formula	space group	case	method	remark	result	lab value
Mg2Sn2SiGeO10	Cm	-	r²SCAN	-	formation energy per atom -2.20 eV/atom	-
ordered Cd0.5Zn0.5Te0.25Se0.75	Fmm2, No. 42	-	GGA-PBE	-	volume 28.0 Å³ per atom	-
ordered Si0.75Ge0.25O2	P-4m2, No. 115	-	GGA-PBEsol	-	volume 18.0 Å³ per atom	-
FeNbO4	Cmmm	(010) surface, 10.1 Å film	GGA-PBEsol	not the ground state	DOS spin polarization near EF -23.31 %; maximum site-projected spin moment 3.954 μ_B	-
Be1 Na1 Sb1	P6_3/mmc, No. 194	point defect V_Sb (q = 0), biaxially strained by -1.6% in the (0001) plane, cell of 24 atoms	r²SCAN+D4	doubtful	total spin moment ms of the cell 1 μ_B	-
ordered Ge1.5Si1.5N4	Cc, No. 9	point defect In_Ge (site 1 of 3), 1 out of 6	GGA-PBE	-	energy of substitution 2.89 eV	-
Ti2NbN3	I4/mmm	-	GGA-PBE	-	volume 10.0 Å³ per atom	-
Cl3 Li2 Mo6 P3	Pm, No. 6	-	PBE+D3(BJ)	-	a-axis length 7.998 Å; lattice parameter b 4.383 Å; c lattice constant 8.173 Å; mass per unit volume 5.165 g/cm³; mean nearest-neighbour (NN) spacing 2.500 Å; interaxial angle β in the conventional cell 117.7 deg	-
cinnabar-type HgSe	-	(10-10) surface plane, 9.8 Å slab	GGA-PBEsol	-	IP 5.62 eV	HgSe (F-43m): ionisation energy = 5.8 eV (photoelectric threshold)
BP	P63/mmc	sheet, 2 layers	rev-vdW-DF2	-	electron affinity 4.92 eV	-
In1 N3 Sc1 Y1	C2/m, No. 12	-	r²SCAN	-	calculated energy gap 1.54 eV	-
ZrSiTe	P4/nmm	neutral Si-on-Te antisite, 24-atom cell, from the pure elements	GGA-PBEsol	-	defect formation energy 1.30 eV	-
Ge2 Ni1 Pt1	Pmn2_1, No. 31	(0 1 0) surface plane, 5.6 Å slab	PW91	doubtful: it includes the strain energy of another functional's geometry	surface energy σ 1.21 J/m2	-
Bi2 In2 Ni3	C2/m, No. 12	-	PET-OMat-S (machine-learned potential)	-	lowest q = 0 optical phonon frequency ν_opt (minus sign if imaginary) 72.77 1/cm	-
Ga1 Nb2 Rh1	Pmmm, No. 47	(1 1 0) surface plane, 4.6 Å slab	PW91	-	work function 4.63 eV	-
Bi2 Mg2 Sr1	P-3m1, No. 164	(11-20) surface plane, 7.3 Å slab	GGA-PBE	-	electron affinity 3.64 eV	-